First-principles data

With DFT-HSE06, we obtain for Ga<sub>4</sub>AlP<sub>2</sub>As<sub>3</sub> (11-20) in R3m, No. 160 (7.9 Å film) a calculated band gap E<sub>g</sub> of 1.74 eV.
In the lab, bulk ZnO (wurtzite, P63mc) shows a band gap of 3.4 eV (300 K). With DFT-HSE06, we obtain for zinc(II) oxide (11-20) (9.9 Å film) a calculated band gap E<sub>g</sub> of 2.83 eV.